formula & system & theory & remark & square root of the second central moment of the full EPR spectrum due to In, Ga and H hyperfine interactions [mT] & rms width of the whole ESR spectrum from In, Ga and H hyperfine coupling with the dominant nucleus omitted [mT] & spin participation ratio (as a fraction of a cell of about 170 atoms) \\
\hline
amorphous InGaZnO4 (cooled at 3 K/ps) & O vacancy (charge +1; the missing O was bonded to 1 In, 1 Ga and 2 Zn; nearest metals In at 1.7 Å, Ga at 2.0 Å, Zn at 2.3 Å, Zn at 2.6 Å and Ga at 3.5 Å) & LAK on r2SCAN geometries & not checked against measurements; a learned potential made the glass; this form is never the stable one in HSE06 & 681.7 & 6.0 & 0.027 \\